Simulation summary

compound; symmetry; system; functional; remark; maximum local spin moment [Bohr magnetons]
BaLaFeO4; I4mm; (100) surface plane, 3.8 Å thin film; HISS; -; 3.964
CuF3; -; sheet; r²SCAN+D3(BJ)-ATM; -; 1.205
Sm2MnNiO6; P21/c; -; SCAN+rVV10; -; 4.950
CuZrF6; C2/m; (001) surface plane, 8.3 Å thin film; HSE06; doubtful; 0.867
β-MgMoO4; C2/m; P substituting for Mg (site 1 of 2), 25% P; TASK; doubtful: differences from other cells or methods may come from unequal k-meshes, smearings or other settings; 0.810
Pb2VO4; I4/mmm; -; HSE06; -; 0.860
PuOBr; P4/nmm; (100) surface plane, 8.1 Å thin film; HSE06; -; 4.331
Mn2SnF6; P-31m; -; r2SCAN; -; 4.427
perovskite RbMnF3; Pm-3m; -; r2SCAN; not the ground state; 4.626
In2GaAl3P6; P3m1; neutral missing aluminum atom (v_Al) (site 2 of 3), 36-site supercell; PBEsol+D3(BJ); -; 0.107
Cs2ReFBr5; I4mm; (100) surface plane, 11.2 Å thin film; HSE06; not the ground state; 1.658
SnNi2S3; P-3m1; -; LDA; doubtful; 0.000